DFT results

Within PET-OMAD-S (machine-learned potential), Hf2 N2 Zr1 [R-3m] ((10-10) plane strained biaxially by +1.2%) is found to have an energy relative to the unstrained cell of 4.655 meV/atom and a mean in-plane stress, positive in tension of 4.400 GPa. Fe4 N1 [Pm-3m] (under uniaxial strain of +1% in the [001] direction, other dimensions fixed) was studied in SevenNet-0 (machine-learned potential), where its energy relative to the unstrained cell equals 1.784 meV/atom and its uniaxial stress, positive in tension equals 5.655 GPa. Within PET-MAD-S 1.6 (machine-learned potential), Cd1 Mg1 S4 Zn2 [Pm] ((001) plane strained biaxially by +1.5%) is found to have an energy relative to the unstrained cell of 3.357 meV/atom and a mean in-plane stress, positive in tension of 1.645 GPa. Ti2NbN3 [Immm] (+2.25% biaxial strain in the (001) plane, other dimensions held) was studied in SevenNet-l3i5 (machine-learned potential), where its energy relative to the unstrained cell equals 21.12 meV/atom and its mean in-plane stress, positive in tension equals 14.41 GPa. Within PBE, Ga1 Te2 Tl1 [I4/mcm] (uniaxial strain ε = -3% along [001]) is found to have an energy relative to the unstrained cell of 4.831 meV/atom and a uniaxial stress, positive in tension of -1.592 GPa. AuCuSn2 [P-3m1] (+3% uniaxial strain along [0001]) was studied in PBEsol (remark: doubtful), where its energy relative to the unstrained cell equals 7.268 meV/atom. I2 S1 Sb2 Se1 [Pmn21] (uniaxial strain ε = +1.2% along [010]) was studied in MACE-MPA-0+D3(BJ) (machine-learned potential), where its energy relative to the unstrained cell equals 0.351 meV/atom and its uniaxial stress, positive in tension equals 0.302 GPa. CuPt-ordered InGaSb2 (uniaxial strain ε = +1% along [11-20]) was studied in PBEsol, where its energy relative to the unstrained cell equals 0.562 meV/atom and its uniaxial stress, positive in tension equals 0.578 GPa. Within Stillinger-Weber (force field), Cd4 Se5 Zn1 [I-4m2] (uniaxial strain ε = +0.8% along [001]) is found to have an energy relative to the unstrained cell of 0.341 meV/atom and a uniaxial stress, positive in tension of 0.519 GPa. γ-Ca2SiO4 ((010) plane strained biaxially by +1.2%) was studied in rigid-ion Morse (force field), where its energy relative to the unstrained cell equals 1.897 meV/atom and its mean in-plane stress, positive in tension equals 1.807 GPa. Ga1 In1 S3 [R3c] ((0001) plane strained biaxially by +1.5%) was studied in PBEsol, where its energy relative to the unstrained cell equals 4.733 meV/atom and its mean in-plane stress, positive in tension equals 2.494 GPa. Within PET-OMat-S (machine-learned potential), Al7 Co4 Ir1 [Pmmm] ((001) plane strained biaxially by -0.5%) is found to have an energy relative to the unstrained cell of 0.865 meV/atom and a mean in-plane stress, positive in tension of -1.864 GPa.